| Crystal | Case | Functional | Remark | Ground-state intrinsic atomic orbital (IAO) charge on the oxygen atom [e] |
|---|---|---|---|---|
| film of HfO2 on SiO2-covered Si(110) | O atom (bonded to 4 Hf at 2.11 to 2.66 Å; 2.2 Å from the defect's centre; 1.7 Å into the amorphous HfO2 from the SiO2/HfO2 interface nearest the channel's upper face) at an O vacancy (charge +2; 3.5 Å into the amorphous HfO2 from the SiO2/HfO2 interface nearest the channel's upper face) in a stack | HSE06 | one small model of the interface; includes a wider rearrangement of the stack; atoms move off their sites; the defect has rebonded away from its first site | -0.83 |
| overlayer of Al2O3 on (001)-oriented GaAs terminated by gallium atoms | O atom (bonded to 1 Al at 1.78 Å and 2 Ga at 1.85 to 2.26 Å; 2.3 Å from the defect's centre; 0.2 Å into the amorphous Al2O3 from the interface) at a Ga dangling bond (backed by two As and one O) (charge -1; 0.2 Å into the GaAs from the interface) in a stack | HSE06 | one small model of the interface; includes a wider rearrangement of the stack | -0.81 |
| SiO2 on Si(001) | O atom (bonded to 2 Si at 1.60 to 1.66 Å with an angle of 136°; 3.4 Å from the defect's centre; 0.6 Å into the Si from the interface) at a Si dangling bond (backed by three Si, a model of the Pb1 centre) with As in place of the Si (charge 0; 0.5 Å into the Si from the interface) in a stack | HSE06 | one small model of the interface | -0.90 |
| amorphous Al2O3 on amorphous In3GaZn2O8 | O atom (bonded to 1 H at 0.99 Å, 1 Al at 1.94 Å and 1 In at 2.27 Å; bonded to the added H; 0.6 Å into the amorphous In3GaZn2O8 from the interface) at an In vacancy with added H (charge 0; 1.7 Å into the amorphous In3GaZn2O8 from the interface) in a stack | HSE06 | one small model of the interface | -0.85 |